Ni3RhAl4 (space group Im-3m) by DFT-PBEsol → incompressibility 181 GPa
hexagonal B₈Hf₃Sc (space group P6/mmm) by DFT-PBEsol → incompressibility 250 GPa